Simulation summary

At the Boltzmann equation in r²SCAN+rVV10 level, Cd₄TeS₃ (space group R3m) shows a coherence fraction κC/(κP + κC) at 300 K from r2SCAN BTE calculations of 3.00 %, a r2SCAN Boltzmann-transport lattice thermal conductivity anisotropy (highest/lowest direction) at 300 K of 1.58, a κ_lat along the lowest-conductivity axis (T = 300 K, BTE, r²SCAN) of 2.70 W m⁻¹ K⁻¹, a mean ratio of phonon line width to phonon frequency at 300 K (DFT-BTE, r2SCAN) of 1.80 % and a r²SCAN+rVV10 κl,avg at T = 300 K of 3.7 W m⁻¹ K⁻¹.
According to r2SCAN, Sn₃BaS₄ (space group Pm) has a G of 21 GPa and a modulus of elasticity of 53 GPa.
According to r²SCAN+rVV10, Y₄Te₇ (space group C2/m) has a mass density of 5.60 g/cm³, a formation energy with respect to competing phases of 50 meV/atom and a cohesive energy Ec of 4.66 eV atom⁻¹.
At the r²SCAN+rVV10 level, CoSr₂SbO₆ (space group C2/m) shows a ¹²¹Sb quadrupole coupling constant of 3.17 mm/s.
At the r2SCAN level, Ta4MoFe (space group P4/mmm) shows a mass density of 14.80 g/cm³, a formation energy with respect to competing phases of 17 meV/atom, a cohesive energy Ec of 7.12 eV atom⁻¹ and a density of states at the Fermi energy of 0.57 per eV per atom.
At the r²SCAN+U level, Ni2Ge3O8 (space group C2/m) shows a phonon mean free path at 50% cumulative lattice thermal conductivity at 300 K (BTE, r2SCAN+U) of 102.4 nm and a four-phonon contribution to the total scattering rate of heat-carrying phonons at 300 K (BTE, r2SCAN+U) of 3.1 %.
According to r2SCAN, the (101) surface of Rb2OsO5 (space group I4mm) has a γ_surf of 0.1 J/m^2.
According to HSE06, TaGaSrO₅ (space group C2/c) has a calculated energy gap of 5.3 eV.
According to G₀W₀@r²SCAN, BaSrZr2O6 (space group P4/mmm) (start: r²SCAN) has a minimum direct gap from r²SCAN-based G₀W₀ of 5.71 eV and an Eg,dir − Eg (G0W0 on r2SCAN) of 0.36 eV.
According to r²SCAN+rVV10, Th₂SrTe₅ (space group P2₁/c) (temperature: 300) has a phonon thermal conductivity along the c axis at 300 K from r2SCAN Boltzmann transport calculations of 0.77 W m⁻¹ K⁻¹.
At the r2SCAN level, the (100) surface of Mn₂HgTe₄ (space group Fd3̄m) shows a γ_surf of 0.3 J/m^2.
At the r²SCAN+rVV10 level, Sc2SiS (space group I41/amd) shows a magnetization M of 0.0 Bohr magnetons per atom.